| Formula | Functional | Remark | Result |
|---|---|---|---|
| cubic Na₂S (111)/cubic GaAs (110), fit 3 | r2SCAN+rVV10 | - | separation work 0.254 J/m^2; minimum interfacial distance 2.90 Å; interface dipole barrier -0.683 eV |
| Pnma FeB(110) on Fm-3m PbS(100) | r2SCAN+rVV10 | this method failed a lab check: work of separation | separation work 1.22 J/m^2 |
| α2-Ti₃Al (0001)/hexagonal Ti (0001), fit 2 | r2SCAN+rVV10 | - | separation work 4.71 J/m^2; minimum interfacial distance 2.85 Å; contact potential across the interface -0.394 eV |
| tetragonal CuAl₂ (110)/trigonal Se (101̄0) | r2SCAN+rVV10 | this method failed a lab check: work of separation | separation work 2.00 J/m^2 |